compound & space group & system & method & remark & result \\
\hline
CaAu₂Si₂ & I4/mmm & (100) face, slab thickness = 10.8 Å & hybrid DFT (HSE06) & - & average DOS within approximately ±0.2 eV of the Fermi level 0.318 states/eV per atom \\
CaPtAs & P6̄m2 & (112̄0) face, slab thickness = 10.5 Å & MVS & - & average DOS within approximately ±0.2 eV of the Fermi level 0.332 states/eV per atom \\
AuAg₄Al & Cmmm & - & WC & - & average DOS within approximately ±0.2 eV of the Fermi level 0.270 states/eV per atom \\
RuPd₂NiGe₂ & P4₂/nmc & (100) face, slab thickness = 7.3 Å & hybrid DFT (HSE06) & - & average DOS within approximately ±0.2 eV of the Fermi level 0.299 states/eV per atom \\
BaPt4In6 & I-42m & (100) surface, 10.6 Å film & DFT (PBEsol) & - & average DOS within approximately ±0.2 eV of the Fermi level 0.589 states/eV per atom \\
Y₂IrSi & Amm2 & (010) face, slab thickness = 6.2 Å & DFT (PBEsol) & - & average DOS within approximately ±0.2 eV of the Fermi level 0.805 states/eV per atom \\
Zr₃NbS₈ & R3̄m & atomically thin sheet, layer count 2 & rVV10 & - & average DOS within approximately ±0.2 eV of the Fermi level 0.424 states/eV per atom \\
Sr₃Ga₄ & Immm & (100) face, slab thickness = 10.7 Å & r2SCAN+D3(BJ)-ATM & - & average DOS within approximately ±0.2 eV of the Fermi level 0.703 states/eV per atom \\
Ti₂FeIr & P4/mmm & (110) face, slab thickness = 6.3 Å & DFT (r2SCAN) & doubtful & average DOS within approximately ±0.2 eV of the Fermi level 0.849 states/eV per atom; spin polarisation in the vicinity of the Fermi level -29.97 %; largest local magnetic moment (spin contribution) 2.469 Bohr magnetons \\
NbSiSb & P4/nmm & (100) face, slab thickness = 9.1 Å & r2SCAN+SOC & - & average DOS within approximately ±0.2 eV of the Fermi level 0.504 states/eV per atom \\
MoPd₂Au₂ & P3̄m1 & - & HSE12s & - & average DOS within approximately ±0.2 eV of the Fermi level 0.625 states/eV per atom \\
RhPd₄ & R3̄m & (101̄1) face, slab thickness = 4.7 Å & DFT (r2SCAN) & doubtful: the average over energy may be far from the value at the Fermi level itself, and can even change the other way & average DOS within approximately ±0.2 eV of the Fermi level 1.849 states/eV per atom \\
BaCuTeO₆ & P312 & - & DFT (r2SCAN) & - & average DOS within approximately ±0.2 eV of the Fermi level 0.520 states/eV per atom \\
Y₂TeS & R3m & (112̄0) face, slab thickness = 4.0 Å & MS-PBEl & - & average DOS within approximately ±0.2 eV of the Fermi level 0.837 states/eV per atom \\
Ti₂IrSi₂ & C2/m & (010) face, slab thickness = 7.7 Å & DFT (r2SCAN) & - & average DOS within approximately ±0.2 eV of the Fermi level 0.788 states/eV per atom \\
CoGa₂Al₆ & Immm & (100) face, slab thickness = 8.2 Å & DFT (PBEsol) & doubtful & average DOS within approximately ±0.2 eV of the Fermi level 0.413 states/eV per atom \\